Ag3SnF7 in Cm
functional: r²SCAN
average Ag Bader charge: 0.80 e
average Sn Bader charge: 2.82 e
average F Bader charge: -0.75 e

C10H10Na2O8S2 in P21/c
functional: r²SCAN+rVV10
number of electrons in occupied 1s states per H atom: 0.6
centroid of the occupied H 1s PDOS (E_VBM = 0): -6.06 eV
number of electrons in occupied 2p states per C atom: 2.9
centroid of the occupied C 2p PDOS (E_VBM = 0): -4.62 eV
number of electrons in occupied 2p states per O atom: 4.9
centroid of the occupied O 2p PDOS (E_VBM = 0): -3.49 eV

TlTiVF6 in C2/c
functional: HSE
max. abs. magnetic moment per V atom (within atomic spheres): 2.28 μB
max. abs. magnetic moment per Ti atom (within atomic spheres): 0.73 μB

ZrHf2U3N6 in C2/m
functional: r²SCAN
nearest-neighbour bond length d(Hf–N): 2.25 Å
nearest-neighbour bond length d(Zr–N): 2.28 Å
nearest-neighbour bond length d(U–N): 2.46 Å

Al3WV12 in Pmmm
functional: r²SCAN
volumetric mass density: 6.60 g cm⁻³

Cu2CeKCl8 in P-1
functional: HSE
theoretical direct band gap: 0.91 eV

Ga2Ir in Pnma
functional: r²SCAN
average Ir Bader charge: -1.17 e
average Ga Bader charge: 0.58 e

Cs4Ag2BiSb in Amm2
functional: r²SCAN+rVV10
number of electrons in occupied 5p states per Cs atom: 6.0
centroid of the occupied Cs 5p PDOS (E_VBM = 0): -9.64 eV
number of electrons in occupied 4d states per Ag atom: 9.9
centroid of the occupied Ag 4d PDOS (E_VBM = 0): -3.91 eV
number of electrons in occupied 6s states per Bi atom: 1.8
centroid of the occupied Bi 6s PDOS (E_VBM = 0): -9.70 eV